formula & case & functional & remark & result \\
\hline
180° polarization domain wall on (21$\bar{3}$0) in wurtzite-structure CuBr & IDB* with kinks 2.5 u.c. apart, migration step = shift of the existing kinks, -3% biaxial strain ⊥ c & HSE06 on r2SCAN+rVV10 geometries & not checked against measurements; small changes of the gap are unreliable & computed band gap (of a single domain, on the supercell's k-mesh) 2.21 eV; computed band gap (with the walls, on the supercell's k-mesh) 2.07 eV; VBM energy measured from the VBM of a single domain -0.05 eV; CBM relative to the single-domain CBM -0.19 eV \\
anti-aligned MgCl$_{2}$-on-SnS$_{2}$ bilayer in the AbC AcB registry & atomic planes listed from the bottom, A/B/C for anions, layers strained to share one in-plane unit cell & rev-vdW-DF2 & not checked against measurements & computed band gap 1.49 eV \\
La-doped antipolar orthorhombic Pbca ZrO$_{2}$ with 6.25% La on the cation sites and 1.56% charge-compensating O vacancies on the O sites & in-plane cell vectors of the polar phase's (111) plane scaled by -3% biaxial strain, own orientation of lowest energy, one special quasi-random Zr$_{30}$La$_{2}$O$_{63}$ cell & r2SCAN+rVV10 & not checked against measurements & computed band gap (counting any defect levels) 3.74 eV \\
AlN with dual cation substitution by Mg (8.33%) and Zr (8.33%) in the layered-hexagonal (h-BN-type) phase, layers held planar & epitaxial constraint: wurtzite-phase (0001), biaxial strain -3%, single quasirandom configuration, Al$_{40}$Mg$_{4}$Zr$_{4}$N$_{48}$ & HSE06 on r2SCAN+rVV10 geometries & this method missed its lab check & computed band gap (counting any defect levels) 2.97 eV \\
layered hexagonal (held flat) ZnO with Be on 25% of the cation sites & clamped to the wurtzite phase's (0001) plane at 0% biaxial strain, one quasi-random Zn36Be12O48 cell & HSE06 on r2SCAN+rVV10 geometries & this method missed its lab check & computed band gap (counting any defect levels) 3.50 eV \\
polar orthorhombic (Pca21) HfO2 with Y on 12.5% of the cation sites and compensating vacancies on 3.12% of the O sites & (001) film at -2% biaxial strain, one quasi-random Hf28Y4O62 cell, uniform polarization reversal with the polar and spacer layers swapping roles & HSE06 on r2SCAN+rVV10 geometries & includes an atom's hop to another site & computed band gap (at the transition state) 5.34 eV \\
polar orthorhombic (Pca21) Hf$_{0.5}$Zr$_{0.5}$O$_{2}$ with Ba on 6.25% of the cation sites and Ta on 12.5% of the cation sites & stress-free boundary conditions, one quasirandom Hf$_{13}$Zr$_{13}$Ta$_{4}$Ba$_{2}$O$_{64}$ simulation cell, whole-cell polarization switching that swaps polar and spacer layers & HSE06 on r2SCAN+rVV10 geometries & another path to the same state is lower & computed band gap (at the transition state) 4.86 eV \\
GaN with dual cation substitution by Mg (12.5%) and W (4.17%) in the layered-hexagonal (h-BN-type) phase, layers held planar & stress-free, Ga$_{40}$Mg$_{6}$W$_{2}$N$_{48}$ SQS supercell, one configuration & DFT-LDA & the same calculation in HSE06 missed its lab check & computed band gap (counting any defect levels) 1.24 eV \\